First-principles data

crystal & case & method & lattice constant a [Å] & lattice constant c [Å] & mean distance from the doped site to its 3 nearest neighbours [Å] & change in volume per atom [%] \\
\hline
LN-type zinc tin trioxide & Nb substitutional on Zn (Nb_{Zn}), site fraction 1/8 & DFT-r2SCAN & 5.345 & 14.21 & 1.925 & 4.263 \\